DFT results

Q: What does r2SCAN give for amorphous In56Sn29W15 oxide (remark: a learned potential made the glass)?
A: The zero-frequency dielectric constant is 15.0.

Task: estimate the r2SCAN result for amorphous B59N41 at 3.486 g/cm³ (remark: a learned potential made the glass).
Answer: zero-frequency dielectric constant 10.5

Task: estimate the r2SCAN result for Si₀.₇₂Ta₀.₂₈O₁.₆₉N₀.₃ glass (remark: a learned potential made the glass).
Answer: ΔE_form -2.584 eV per atom

Q: What does r2SCAN give for SiO₂–Al₂O₃–TiO₂ glass (62.5 mol% SiO₂, 25 mol% Al₂O₃, 12.5 mol% TiO₂) (remark: a learned potential made the glass)?
A: The zero-frequency dielectric constant is 6.53.

Q: What does r2SCAN give for HfO₂–Al₂O₃–TiO₂ glass (44.3 mol% HfO₂, 19.8 mol% Al₂O₃, 35.9 mol% TiO₂) (remark: a learned potential made the glass)?
A: The zero-frequency dielectric constant is 18.3.

Q: What does r2SCAN with HSE06's shift give for C₅₄H₁₀Si₃₆ glass (2.649 g/cc) (remark: a learned potential made the glass; this method failed a lab check: refractive index)?
A: The index of refraction (n) for 633 nm light is 2.591.

Q: What does r2SCAN+rVV10 give for amorphous Ge28Sn5Se67 (remark: a learned potential made the glass)?
A: The density is 4.202 g/cm³, the elastic modulus is 14.2 GPa, the mean number of nearest neighbours is 2.66, the mean bond distance is 2.409 angstrom and the per-atom formation energy is -0.214 eV per atom.

Task: estimate the r2SCAN result for non-crystalline Fe₆₃Si₁₇P₂₀ (at.%) (remark: a learned potential made the glass).
Answer: density 6.560 g/cm³, mean number of nearest neighbours 11.5, mean bond distance 2.531 angstrom and per-atom formation energy -0.139 eV per atom

Q: What does r2SCAN with HSE06's shift give for SiO₂–Al₂O₃ glass (69.3 mol% SiO₂, 30.7 mol% Al₂O₃) (remark: a learned potential made the glass)?
A: The calculated Eg (Tauc) is 6.27 eV and the index of refraction (n) for 633 nm light is 1.538.

Q: What does r2SCAN give for non-crystalline Fe₅₆Co₁₉B₂₅ (at.%) (remark: a learned potential made the glass)?
A: The density is 7.478 g/cm³, the mean number of nearest neighbours is 12.0, the mean bond distance is 2.427 angstrom and the per-atom formation energy is -0.00644 eV per atom.

Task: estimate the r2SCAN+rVV10 result for Al₀.₅₇Zr₀.₂₂Hf₀.₂₁O₁.₀₆N₀.₄₃ glass (remark: a learned potential made the glass).
Answer: density 5.464 g/cm³, elastic modulus 171 GPa, average coordination number of the cations 5.15, mean bond distance 1.997 angstrom and per-atom formation energy -2.82 eV per atom

Q: What does r2SCAN give for SnO₂–SiO₂–In₂O₃–ZrO₂ glass (57.5 mol% SnO₂, 25.4 mol% SiO₂, 10.5 mol% In₂O₃, 6.6 mol% ZrO₂) (remark: a learned potential made the glass)?
A: The zero-frequency dielectric constant is 13.1.